Simulation summary

Mo in #229, substitutional-interstitial Cl-O pair (Cl on the Mo site), supercell size: 108 sites
functional: PBEsol on rescaled r2SCAN geometries
remark: not checked against measurements; the interaction reaches far, so further shells and periodic images may matter; only an order of magnitude, with no vibrational entropy
log₁₀ Keq for the pairing reaction X + Y ⇌ XY at 100 °C (dilute limit, concentrations normalized per host atom): 25.5
log₁₀ Keq for the pairing reaction X + Y ⇌ XY at 400 °C (dilute limit, concentrations normalized per host atom): 13.9

Ru in #194, defect pair of aluminum and off-center fluorine, each replacing one ruthenium atom,, supercell size: 96 sites
functional: PBEsol on rescaled r2SCAN geometries
remark: not checked against measurements; may include binding to the vacancy beside F; the interaction reaches far, so further shells and periodic images may matter; only an order of magnitude, with no vibrational entropy
log₁₀ Keq for the pairing reaction X + Y ⇌ XY at 100 °C (dilute limit, concentrations normalized per host atom): 10.7
log₁₀ Keq for the pairing reaction X + Y ⇌ XY at 400 °C (dilute limit, concentrations normalized per host atom): 6.2